Computed values

ordered Mg₀.₂₅Zn₀.₂₅Hg₀.₅S (I-42m, no. 121) / hybrid DFT (HSE06) / density 5.469 g/cm³ / mean distance to the nearest neighbour 2.423 Å / lattice constant a 5.740 Å / lattice constant c 11.41 Å / mean distance from the Zn site to its 4 nearest neighbours 2.364 Å
Al₂BaB₂O₇ (R32, no. 155) / DFT (r2SCAN) / density 3.281 g/cm³ / mean distance to the nearest neighbour 1.609 Å / lattice constant a 5.090 Å / mean distance from the Al site to its 3 nearest neighbours 1.687 Å [measured: a = 5.001, c = 24.387 Å (single crystal)]
Cu₃Pt₂Ba (P6/mmm, no. 191) / DFT (r2SCAN) / density 11.12 g/cm³ / mean distance to the nearest neighbour 2.682 Å / lattice constant a 5.522 Å / lattice constant c 4.061 Å / mean distance from the Pt site to its 6 nearest neighbours 2.581 Å
Cd₆BeSeTe₆ (R3m, no. 160) / DFT (r2SCAN) / density 5.538 g/cm³ / mean distance to the nearest neighbour 2.729 Å / lattice constant a 4.513 Å / lattice constant c 77.92 Å / mean distance from the Be site to its 4 nearest neighbours 2.595 Å